Simulation summary

Y3Pt2AuZn3, (10-10) film, about 13 Å thick, with La for the outermost Y by PBEsol -> workfunction 2.82 eV
L12 Fe₃Ge, Zn dopant on a Ge site (Zn_Ge), 25% Zn by PBEsol+DMFT -> largest long-lived d-shell local moment in the paramagnetic state 1.764 μ_B, instantaneous d-shell moment (maximum over sites) 2.311 μ_B
Ba₃Sc₂O₇ in I4/mmm by AM05 (remark: doubtful: a missing or small moment may come from starting with too little spin, or none) -> density of states N(E) averaged over approximately EF ± 0.4 eV 0.937 states/eV per atom
monoclinic indium vanadate in C2/m, Tl dopant on an In site (Tl_In) (site 1 of 2), 1 in 4 by GW (G0W0 from r2SCAN) -> calculated largest spacing between adjacent energy levels near the Fermi level 4.447 eV, calculated energy gap between occupied and unoccupied states 4.447 eV
PbAt₂ in R3̄m, free-standing 2D crystal, 2 layers by LDA -> conduction band minimum below the vacuum level 4.26 eV
MgCu₄P₂, (001) slab, about 9 Å thick (on the ordered crystal's own axes), with Ca for the outermost Mg by PBEsol -> average nearest-neighbor distance 2.315 angstrom, out-of-plane distance between the outermost atoms 7.699 angstrom, distance from a substituted site to the nearest host atom in the film 2.737 angstrom
Li₂RuSnO₆ in Pnn2, (100) slab, 9.8 Å film by optPBE-vdW (remark: doubtful: it includes the strain energy of another functional's geometry) -> E_surf 0.82 J/m²
Mo2AsS2 in P21/m, (110) surface, 11.2 Å film by vdW-DF2 -> density of states N(E) averaged over approximately EF ± 0.2 eV 0.547 states/eV per atom